formula	space group	system	functional	remark	result
freestanding HfO2 membrane with (100) faces and 6 cation layers, derived from the polar oIII polymorph (Pca2_1)	-	polar axis c, 1×2 cell, bare, doped with 1 Si for Hf per 51 Å² cell, dopants in the outermost cation layer	PBEsol on r2SCAN+rVV10 geometries	not checked against measurements; the doped film is only metastable	dissolution energy of SiO2 (α-cristobalite) with formation of monoclinic HfO2 -0.010 eV per Si; doping-induced change in the vacuum level difference (dopant-side surface minus opposite surface) -0.03 eV
wurtzite gallium nitride	P63mc, hexagonal	vacant gallium site neighboring an interstitial hydrogen atom, charge -1, spin 1/2, about C1 symmetry, nucleus: Ga with 4 N at 1.92 to 1.95 Å, 1.94 Å from the atom with the most spin	PBEsol on HSE06 geometries	the sign means little, as η is near 1	e²qQ/h for ⁶⁹Ga 8.25 MHz
low-density a-InGaZnO4 model with ρ = 5.24 g·cm⁻³	-	O atom (neighbours In at 2.11 Å (which has 6 O), In at 2.16 Å (5 O), In at 2.17 Å (6 O), In at 2.37 Å (6 O)), sample 8, generated by quenching, no defect introduced	HSE06 ΔSCF on r2SCAN geometries	not checked against measurements; a learned potential made the glass	ΔEB(O 1s) with respect to the pristine-film O average -0.21 eV
clean (111) facet of Cu	-	reaction HfCp(NMe2)3 → C11H22HfN3* + H* (by C-H scission; HfCp(NMe2)3 = (cyclopentadienyl)tris(dimethylamido)hafnium) at a full inhibitor layer of 1-octanethiol (bound by OctSH → C8H17S* + ½ H2; 6.1 per nm²), cell footprint 1.48 nm², gas pressure set to 10 Pa	transition-state theory on r2SCAN+rVV10	not checked against measurements; a structure isn't fully relaxed; a surface atom is drawn up, over an unknown barrier; from a constrained structure, not a true saddle; its electronic state is in doubt; the final products' energy is unknown; with estimated vibrations	log10 of the site-normalized net reaction rate in s⁻¹ at 150 °C, with competing channels neglected -57.6; log10 of the site-normalized net reaction rate in s⁻¹ at 250 °C, with competing channels neglected -47.1; log10 of the site-normalized net reaction rate in s⁻¹ at 350 °C, with competing channels neglected -39.9
Ta(110) bearing 0.8 terrace F per nm²	-	etch step *TaOF2 + *F → TaOF3(g) (the Ta is an adatom, and takes F from the terrace), 1.23 nm² surface cell	transition-state theory on RPBE//r2SCAN+rVV10	not checked against measurements; a higher saddle may lie on the way; its electronic state is in doubt; the products lie above the transition state	log10 of the rate coefficient for barrier crossing in s⁻¹ at 25 °C 2.7; log10 of the rate coefficient for barrier crossing in s⁻¹ at 250 °C 6.9; log10 of the rate coefficient for barrier crossing in s⁻¹ at 600 °C 9.1
isolated neutral Ar–Ge atom pair	-	sign convention: + for a positive Ge end, state: lowest found	scalar-relativistic r2SCAN	-	dipole moment function μ(R) at R = 0.2 Å -0.12 D; dipole moment function μ(R) at R = 0.25 Å -0.76 D; dipole moment function μ(R) at R = 0.3 Å -2.61 D; dipole moment function μ(R) at R = 0.35 Å -3.87 D; dipole moment function μ(R) at R = 0.4 Å -5.32 D; dipole moment function μ(R) at R = 0.45 Å -4.53 D
cyclo[C(CH2)CHCHCHCH]* → cyclo[C(CH2)CCHCHCH]* + H* on Pt(111)	-	-	harmonic transition-state theory on RPBE//rev-vdW-DF2	-	log10(kf/s⁻¹) at 200 °C -2.6; log10(kf/s⁻¹) at 300 °C 0.1; log10(kf/s⁻¹) at 400 °C 2.0; 300 °C reverse rate constant per site at unit coverages, log10(k/s⁻¹) 7.2; base-10 logarithm of the reactive sticking coefficient at 300 °C -5.7
Ce-substituted HfO2 with the tetragonal P42/nmc structure and an Ce cation fraction of 6.25%	-	epitaxially strained to the (111) plane of the polar phase at +1% biaxial strain, in its own lowest-energy orientation, single Hf30Ce2O64 SQS	r2SCAN+rVV10	the tetragonal cell is distorted, and is tetragonal only on average	unit-cell volume per cation site 33.82 Å³; average in-plane normal stress, (σ1 + σ2)/2, tension positive 0.5 GPa
Cl/Si(001)-(2×1)	-	reaction P(SiH3)3(g) + Cl* → P(SiH3)2* + SiH3Cl(g) (exchange with a surface group; the two bonds swap partners) at a surface Ge atom next to Si, 2.36 nm² surface cell	ωB97M-V//r2SCAN+rVV10 with a CCSD(T) cluster correction	not checked against measurements	activation energy with respect to the adsorbed reactant 0.89 eV; TS energy vs. separated reactants 0.50 eV; ΔE‡_rev (adsorbed products) 0.84 eV
adlayer of iPr-amd on Al/Ni-terminated NiAl(110)	-	1.64 nm² cell, iPr-amd: N,N'-diisopropylacetamidinate	RPBE//rev-vdW-DF2	not checked against measurements; a forced packing, past saturation	average formation energy ΔE_form per adsorbed species at 2.4 adsorbates/nm², with gaseous CH4, NH3 and H2 as references 10.83 eV
initially bare bixbyite In2O3(111), after adsorbing 5.1 HBr per nm²	-	1.78 nm² cell	HSE06//r2SCAN+rVV10	a rebuilt layer, which a real surface needn't reach	ΔV_vac relative to the unmodified surface, referenced to the bulk-like potential in the slab interior 1.29 eV
β-silicon nitride	-	iridium replacing silicon, net spin moment: 1 μB for charge -2, 0 μB for charge -3, metastable defect configuration for charge -2	HISS	the spin is unsure; such values missed their lab check	relaxation energy in charge state -2, from the equilibrium geometry of charge state -3 1.61 eV; relaxation energy in charge state -3, from the equilibrium geometry of charge state -2 1.00 eV